Computed values

| Crystal | Case | Method | Remark | Result |
|---|---|---|---|---|
| gaseous WCp(CO)(NO)⁻ | doublet, anion of: carbonyl(cyclopentadienyl)(nitrosyl)tungsten | ωB97X-D3(BJ) | - | shortest distance from the central tungsten atom to a ligand carbon atom 1.943 Å; longest W–C distance from the central atom to a ligand 2.401 Å; r(W-N) 1.794 Å; carbon–tungsten–cyclopentadienyl angle 123 degrees; C–W–N angle 92 degrees; ∠Cp–W–N 145 degrees |
| gaseous W(CO)5(PH3)⁻ | doublet, anion of: pentacarbonyl(phosphine)tungsten | ωB97X-D3(BJ) | the ion is at best metastable | shortest distance from the central tungsten atom to a ligand carbon atom 1.982 Å; longest W–C distance from the central atom to a ligand 2.046 Å; r(W-P) 2.608 Å; minimum C-W-C angle 90 degrees; widest angle at tungsten between two W–C bonds 178 degrees; smallest C–W–P bond angle 88 degrees |
| gaseous W(CO)4(NCMe)⁻ | doublet, anion of: (acetonitrile)tetracarbonyltungsten | ωB97X-D3(BJ) | - | shortest distance from the central tungsten atom to a ligand carbon atom 1.936 Å; longest W–C distance from the central atom to a ligand 2.032 Å; r(W-N) 2.161 Å; minimum C-W-C angle 89 degrees; widest angle at tungsten between two W–C bonds 167 degrees; smallest C–W–N bond angle 89 degrees |
| gaseous WCp2H⁻ | singlet, anion of: bis(cyclopentadienyl)hydridotungsten | ωB97X-D3(BJ) | - | shortest distance from the central tungsten atom to a ligand carbon atom 2.224 Å; longest W–C distance from the central atom to a ligand 2.299 Å; W–H distance (center to ligand) 1.750 Å; ∠Cp–W–Cp 153 degrees; ∠Cp–W–H 104 degrees |